Simulation summary

Within DFT (r2SCAN), an O atom (bonded to 1 In, 1 Ga and 1 Zn; 3.23 Å from the defect) at an O vacancy holding one H (charge -1; as H on metal; the missing O was bonded to 3 In and 1 Ga; nearest metals Ga at 2.0 Å, In at 2.2 Å, In at 2.3 Å, In at 2.7 Å and In at 3.0 Å) in low-density a-InGaZnO4 (ρ = 5.53 g/cm³) (remark: such values missed their lab check; a learned potential made the glass; metals trap two of the electrons, and in HSE06 such forms are almost never as stable as charge +1) is found to have a nuclear quadrupole coupling constant C_Q of ¹⁷O of 4.12 MHz and an electric field gradient asymmetry parameter of 0.26.